We ran r²SCAN on Ta_i in cubic boron arsenide [F-43m] (net charge +1 e) and found that its on-site force constant of Ta (softest direction) is 26.6 eV/Å², its on-site force constant of Ta (intermediate direction) is 26.6 eV/Å² and its on-site force constant of Ta (stiffest direction) is 39.1 eV/Å².
We ran HSE on Ta_i in wurtzite aluminum nitride (net charge +5 e) and found that its on-site force constant of Ta (softest direction) is 35.4 eV/Å², its on-site force constant of Ta (intermediate direction) is 35.4 eV/Å² and its on-site force constant of Ta (stiffest direction) is 40.9 eV/Å².
When Ta on Ga's site in β-Ga2O3 [C2/m] (octahedral Ga site, charge +2) is calculated with GGA-PBEsol, the on-site force constant of Ta (softest direction) is 25.6 eV/Å², the on-site force constant of Ta (intermediate direction) is 30.2 eV/Å² and the on-site force constant of Ta (stiffest direction) is 35.0 eV/Å².
We ran r²SCAN on Ta_Ga in rhombohedral ZnInGaO4 (indium gallium zinc oxide) [R3m] (ordered structure, +2 charge state) and found that its on-site force constant of Ta (softest direction) is 31.7 eV/Å², its on-site force constant of Ta (intermediate direction) is 45.5 eV/Å² and its on-site force constant of Ta (stiffest direction) is 45.5 eV/Å².
We ran r²SCAN on Ta_C in beta-silicon carbide (net charge +1, off-centre Ta in the optimised geometry) and found that its on-site force constant of Ta (softest direction) is 16.1 eV/Å², its on-site force constant of Ta (intermediate direction) is 37.3 eV/Å² and its on-site force constant of Ta (stiffest direction) is 37.3 eV/Å².